Formula  Symmetry  Case  Functional  Remark  Result  experimental value
Cu4InGa3O8  P-3m1, #164  -  SevenNet-l3i5 (machine-learned potential)  -  minimum optical phonon frequency ω_min at the Γ point (imaginary modes negative) 29.56 cm^-1  -
SnGeO4  P21/c, #14  -  GGA-PBEsol  -  minimum optical phonon frequency ω_min at the Γ point (imaginary modes negative) 50.78 cm^-1  -
Hf2GeSiO8  I-4, #82  -  GGA-PBE  -  minimum optical phonon frequency ω_min at the Γ point (imaginary modes negative) 134.9 cm^-1  -
ScGaAl2N4  P-42m, #111  under 10 GPa pressure  GGA-PBEsol  -  minimum optical phonon frequency ω_min at the Γ point (imaginary modes negative) 205.6 cm^-1; mean clamped-ion dielectric constant 5.621  -
Pb2ZrSnO6  Fm-3m, #225  -  SevenNet-0 (machine-learned potential)  -  minimum optical phonon frequency ω_min at the Γ point (imaginary modes negative) -161.7 cm^-1  -
SnSi7  P-43m, #215  -  GGA-PBE  -  minimum optical phonon frequency ω_min at the Γ point (imaginary modes negative) 96.96 cm^-1  -
B2 CoFe  Pm-3m  -2% biaxial strain in the (001) plane  MEAM (force field)  -  minimum optical phonon frequency ω_min at the Γ point (imaginary modes negative) 285.8 cm^-1  -
Sc3GaN4  C2/m, #12  -  GGA-PBEsol  -  minimum optical phonon frequency ω_min at the Γ point (imaginary modes negative) 110.5 cm^-1  -
WMoS4  P-6m2, #187  +1.2% isotropic strain within the (0001) plane  PBE+D3(BJ)  -  minimum optical phonon frequency ω_min at the Γ point (imaginary modes negative) 33.35 cm^-1; mean clamped-ion dielectric constant 12.33; mean long-wavelength refractive index 3.512  -
RuNi  P4/mmm  on the lattice of RuIr  r²SCAN  doubtful  minimum optical phonon frequency ω_min at the Γ point (imaginary modes negative) 129.1 cm^-1  -
tetragonal SrTiO3  I4/mcm, #140  +1.5% biaxial strain parallel to (001), zero out-of-plane strain  rigid-ion Morse (force field)  doubtful: this method may have relaxed the cell to another structure than the given one  minimum optical phonon frequency ω_min at the Γ point (imaginary modes negative) 156.9 cm^-1  -
elpasolite K2NaAlF6  -  +1% isotropic strain within the (110) plane  GGA-PBEsol  -  minimum optical phonon frequency ω_min at the Γ point (imaginary modes negative) 36.43 cm^-1; mean clamped-ion dielectric constant 2.008; mean long-wavelength refractive index 1.417  unstrained K2NaAlF6 (elpasolite, Fm-3m): refractive index 1.376 (at 589 nm)
HfN  P63/mmc, #194  +1.2% uniaxial strain parallel to [0001]  MACE-MPA-0 (machine-learned potential)  -  minimum optical phonon frequency ω_min at the Γ point (imaginary modes negative) 112.8 cm^-1  -
TiNb  Cmmm  -  GGA-PBEsol  -  minimum optical phonon frequency ω_min at the Γ point (imaginary modes negative) 75.31 cm^-1  -
S  P3121  -  LDA  doubtful: it relaxed to a cell whose proportions differ from the given one's by over 8%  minimum optical phonon frequency ω_min at the Γ point (imaginary modes negative) 177.1 cm^-1  -
cubic RbCdF3  -  -  GGA-PBEsol  -  minimum optical phonon frequency ω_min at the Γ point (imaginary modes negative) 56.12 cm^-1; mean clamped-ion dielectric constant 2.481; mean long-wavelength refractive index 1.575; signed birefringence (nε − nω) 0.000  -
HgAl5  P2/m  -  MACE-MPA-0 (machine-learned potential)  -  minimum optical phonon frequency ω_min at the Γ point (imaginary modes negative) 40.64 cm^-1  -
In4PAs3  Cmm2, #35  +3.6% biaxial strain parallel to (100), zero out-of-plane strain  GGA-PBE  -  minimum optical phonon frequency ω_min at the Γ point (imaginary modes negative) 51.36 cm^-1  -
BaCaMg4Bi4  P2/m, #10  -  PET-OMat-S (machine-learned potential)  -  minimum optical phonon frequency ω_min at the Γ point (imaginary modes negative) 45.24 cm^-1  -
WCo2Al  Fm-3m, #225  -  MACE-MPA-0 (machine-learned potential)  -  minimum optical phonon frequency ω_min at the Γ point (imaginary modes negative) 137.5 cm^-1  -
TaSbS5  P2/m, #10  -  MACE-MPA-0 (machine-learned potential)  -  minimum optical phonon frequency ω_min at the Γ point (imaginary modes negative) -160.6 cm^-1  -
1T-NbSe2  P-3m1  -1.5% biaxial strain in the (0001) plane  optB88-vdW  -  minimum optical phonon frequency ω_min at the Γ point (imaginary modes negative) 142.2 cm^-1  -
GaScO3  R-3, #148  -  GGA-PBEsol  -  minimum optical phonon frequency ω_min at the Γ point (imaginary modes negative) 169.5 cm^-1  -
ZrO2  P42/nmc, #137  -2.4% isotropic strain within the (001) plane  rigid-ion Morse (force field)  doubtful  minimum optical phonon frequency ω_min at the Γ point (imaginary modes negative) 483.6 cm^-1  -